At the GGA-PBE level, InGaAsSb (space group R3m, no. 160) (at 6 GPa) shows a V/N of 27 Å³ per atom.

According to GGA-PBEsol, TaSiCSn (space group P3m1) has a V/N of 16 Å³ per atom.